## amorphous InGaZnO4 (cooled at 270 K/ps), Ga atom (neighbours O at 1.88, 1.88, 1.97 and 2.02 Å; H at 1.79 Å; nearest metal Zn at 2.94 Å; 1.53 Å from the defect) at an O vacancy holding one H (charge +1; as H on metal; the missing O was bonded to 2 In and 1 Ga; nearest metals Ga at 1.5 Å, In at 2.2 Å, In at 2.7 Å, Ga at 3.5 Å and Ga at 3.6 Å)
r2SCAN results
remark: such values missed their lab check; a learned potential made the glass
quadrupole interaction constant C_Q of the ⁷¹Ga nucleus: 14.7 MHz
electric field gradient asymmetry parameter: 0.85

## Br + Au system (two neutral atoms in free space), lowest electronic state found, spin-unrestricted
scalar-relativistic r²SCAN results
total spin squared ⟨S²⟩ at an interatomic distance of 0.35 Å: 1.00
total spin squared ⟨S²⟩ at an interatomic distance of 0.4 Å: 2.00
total spin squared ⟨S²⟩ at an interatomic distance of 0.45 Å: 0.00
total spin squared ⟨S²⟩ at an interatomic distance of 0.5 Å: 0.00
total spin squared ⟨S²⟩ at an interatomic distance of 0.6 Å: 0.41
total spin squared ⟨S²⟩ at an interatomic distance of 0.7 Å: 0.42

## In-Ga-Zn oxide (amorphous, 2:1:1 metal atomic ratio), Zn atom (neighbours O at 1.87, 2.06, 2.20 and 2.20 Å; H at 1.90 Å; nearest metal Ga at 2.85 Å; 1.9 Å from the defect) at an O vacancy holding two H (charge 0; as two H on metals; the missing O was bonded to 2 In and 2 Zn; nearest metals Zn at 2.0 Å, In at 2.1 Å, In at 2.2 Å, Zn at 2.5 Å and Zn at 3.4 Å)
LAK on r²SCAN geometries results
remark: such values missed their lab check; a learned potential made the glass
electric quadrupole interaction constant C_Q(⁶⁷Zn): -32.0 MHz
electric field gradient asymmetry parameter: 0.85

## gas-phase reaction ZnHBr → ZnH + Br
ωB97M(2)//PBE0-D3(BJ) results
bond dissociation enthalpy, ΔH_298: 402.2 kJ/mol